First-principles data

Within DD-PBE0 on HSE06 geometries, an interstitial Au atom in silicon (charge 0, spin 1/2, about Td symmetry, nucleus: Si with 4 Si at 2.35 to 2.36 Å, 4.55 Å from the atom with the most spin, mean of 12 alike) (remark: this charge is never the stable one; probably depends on the cell's size) is found to have a spin density integrated over the atom's Voronoi cell of 0.010 electrons.